Calculated properties

crystal & space group & functional & result \\
\hline
intermetallic LaIrZn11 & #12 & r2SCAN & modulus of rigidity (G) 48.2 GPa; tensile modulus 124 GPa; transverse contraction ratio 0.29; density 8.51 g/cc; bulk modulus B 99.2 GPa; universal anisotropic index 0.51 \\
intermetallic ScMn6Al6 & #44 & r2SCAN & formation energy from the elements -0.29 eV/atom \\
BaFeGe2 & C2/m & r2SCAN & bulk modulus B 58 GPa \\
CaGa2Br4 & C2/m & r²SCAN+rVV10 & 4s orbital population per Ga atom (occupied states) 1.8; occupied Ga 4s band center relative to the valence band maximum -3.31 eV; 4p orbital population per Ga atom (occupied states) 1.0; 4p orbital population per Br atom (occupied states) 5.5; occupied Br 4p band center relative to the valence band maximum -2.39 eV \\
intermetallic ZrAu3Al2 & #194 & r2SCAN & Fermi-level DOS including spin-orbit effects 0.44 per eV per atom \\
magnesium nickel iridium oxide (Mg2NiIrO6) & #14 & r²SCAN+U & formation energy from the elements -1.77 eV/atom \\
intermetallic BaPd2PtGa4 & #166 & r2SCAN & d_NN(Pd–Ga) 2.62 Å; d_NN(Pt–Ga) 2.65 Å; d_NN(Ba–Ga) 3.36 Å \\
Am2O2(CO3) & Cmcm & r2SCAN & mean atoms-in-molecules (AIM) charge on Am 2.11 e; mean atoms-in-molecules (AIM) charge on C 2.36 e; mean atoms-in-molecules (AIM) charge on O -1.32 e \\